First-principles data

HSE06 gives KNaWO4 in I-4 an atomic volume of 19.5 Å³ per atom.

r2SCAN gives Sr2NiIrO6 in I4/m, tetragonal an atomic volume of 12.1 Å³ per atom.

r2SCAN gives Y2UO5 in R-3m, rhombohedral a mass per unit volume of 7.55 g/cm^3, an energy above the convex hull of competing phases of 61 meV atom⁻¹ and a cohesive energy (E_coh) of 7.22 eV/atom.

r2SCANh gives In2AlIrS6 in R3, rhombohedral a calculated E_g of 2.33 eV.

PBE predicts that ScFe4P2 in P4_2/mnm, tetragonal has an atomic volume of 12.2 Å³ per atom.

r2SCAN+rVV10 predicts that Th2(CN2)N2 in Fmmm has a mass per unit volume of 8.12 g/cm^3, an energy above the convex hull of competing phases of -162 meV atom⁻¹ and a cohesive energy (E_coh) of 7.09 eV/atom.

r2SCAN+rVV10 gives IrSBr5 in Cc, monoclinic a ΔH_f of -0.26 eV/atom.

r2SCAN gives NaHSO4·H2O in Cc, monoclinic a magnetic moment per atom of 0.00 μB per atom.

r2SCAN gives Cs5Cd2Tl10 in C2/m a ΔH_f of -0.17 eV/atom.

r2SCAN gives Na2Ta4W5H11 in I4mm a magnetic moment per atom of 0.00 μB per atom.

r2SCAN predicts that Sc3B5C in Amm2, orthorhombic has a magnetic moment per atom of 0.00 μB per atom.

HSE06 predicts that BeMn2O4 in Pnma, orthorhombic has a largest atomic magnetic moment of 3.42 μ_B, a saturation magnetization of 0.70 T and a ferromagnetic stabilization energy relative to the lowest competing magnetic order of -43 meV per magnetic atom.